D1a Ni₄W
functional: HSE06
DOS near EF (about ±0.4 eV): 0.530 states/eV per atom